First-principles data

CrTiW6 (P4/mmm, No. 123) by r²SCAN => 3d orbital population per Ti atom (occupied states) 2.9, band center ε_3d − EF of occupied Ti states -1.83 eV, 5d orbital population per W atom (occupied states) 5.0, band center ε_5d − EF of occupied W states -2.70 eV, 3d orbital population per Cr atom (occupied states) 5.2, band center ε_3d − EF of occupied Cr states -1.95 eV
Fe3Rh4Zn (R-3m, No. 166) by r²SCAN => avg. Bader vol. (Fe) 10.2 Å^3, avg. Bader vol. (Rh) 16.4 Å^3, avg. Bader vol. (Zn) 10.7 Å^3
Br6CdI2Tl6 (Fm-3m, No. 225) by HSE06 => calculated minimum direct energy gap 3.07 eV, calculated band-gap energy (incl. SOC) 2.50 eV, calculated minimum direct band gap with spin-orbit coupling 2.50 eV
AmBe2O7Si2 (Pmn21, No. 31) by r²SCAN => local magnetic moment on Am 6.45 μB
barium thiosilicate (Ama2, No. 40) by r2SCAN+rVV10 => stiffness coefficient c44 16.3 GPa, stiffness coefficient c55 17.7 GPa, stiffness coefficient c66 18.4 GPa
F3ORbV (Pbam, No. 55) by r2SCAN+U => electron m* (∥ c) 3.0 mₑ
BrLaO5Te2 (I4/mmm, No. 139) by r2SCAN+rVV10 => electron effective mass for density of states calculations 1.8 mₑ, conduction band effective density of states Nc at room temperature 6.3e+19 per cm³, CB1–CB2 separation 0.20 eV, hole effective mass 1.7 mₑ, m*_DOS,h 4.4 mₑ, effective valence band density of states (300 K) 2.3e+20 per cm³
Bi2NpS6Tl2 (C2/m, No. 12) by r2SCAN+rVV10 => closest Np–S contact distance 2.70 Å, closest Bi–S contact distance 2.81 Å, closest Tl–S contact distance 3.16 Å